Calculations on CaMn2O4 [P21/m] with r²SCAN+U yield an energy above the convex hull of 41 meV atom⁻¹ and a ρ of 4.10 g/cc. As measured, CaMn2O4 (marokite, Pbcm) has a density of 4.64 g/cm³ (single crystal).